Simulation summary

When TaNbC2 in R3m is calculated with PET-OMAD-S (machine-learned potential), the enthalpy of formation is -0.56 eV per atom.
When AlMn$_{2}$O$_{6}$ in P$\bar{3}$1m, trigonal is calculated with optPBE-vdW (remark: doubtful: it includes the strain energy of another functional's geometry), the enthalpy of formation is -2.13 eV per atom.
When As$_{2}$S$_{3}$Sc$_{6}$Se in C2, monoclinic is calculated with AM05 (remark: doubtful: it includes the strain energy of another functional's geometry), the enthalpy of formation is -1.69 eV per atom.
We ran r2SCAN-L on AlCuNiZn in P4mm, tetragonal (remark: doubtful: it includes the strain energy of another functional's geometry) and found that its enthalpy of formation is -0.31 eV per atom.
When Ge$_{9}$Pd$_{25}$ in P$\bar{3}$, trigonal is calculated with OFR2 (remark: doubtful: it includes the strain energy of another functional's geometry), the enthalpy of formation is -0.43 eV per atom.
When Cd2STe in I-42d is calculated with r²SCAN, the enthalpy of formation is -0.66 eV per atom.
When Mg$_{4}$PbSe$_{5}$ in Imm2, orthorhombic is calculated with r²SCAN, the enthalpy of formation is -1.24 eV per atom.
We ran r²SCAN on As$_{2}$BiCd$_{2}$O$_{10}$Sb in P1, triclinic and found that its enthalpy of formation is -1.47 eV per atom.
We ran HSE06 on Hf$_{5}$Pd$_{3}$ in P4/mmm, tetragonal (remark: doubtful: it includes the strain energy of another functional's geometry) and found that its enthalpy of formation is -0.60 eV per atom.
When P$_{4}$S$_{3}$Sc$_{8}$Se in Fmm2, orthorhombic is calculated with SG4 (remark: doubtful: it includes the strain energy of another functional's geometry), the enthalpy of formation is -1.75 eV per atom.
We ran MS0 on Mg2GeSiO6 in P21/c (remark: doubtful: it includes the strain energy of another functional's geometry) and found that its enthalpy of formation is -2.50 eV per atom.
We ran LDA on CaRb$_{2}$Se$_{4}$Zn$_{2}$ in C2/m, monoclinic and found that its enthalpy of formation is -1.21 eV per atom.
We ran r²SCAN on Ca$_{3}$MgO$_{12}$Ti$_{4}$ in Pm, monoclinic and found that its enthalpy of formation is -3.40 eV per atom.
We ran PET-MAD-S 1.6+D3(BJ) (machine-learned potential) on a two-dimensional (2D) nanosheet of AtNTh in P4/nmm, tetragonal (layer number N = 1) and found that its enthalpy of formation is -1.97 eV per atom.
When AgCdGaTe3 in Cc is calculated with PBEsol, the enthalpy of formation is -0.26 eV per atom.
When Au$_{2}$SbSr$_{2}$ in Immm, orthorhombic is calculated with mBEEF (remark: doubtful: it includes the strain energy of another functional's geometry), the enthalpy of formation is -0.90 eV per atom.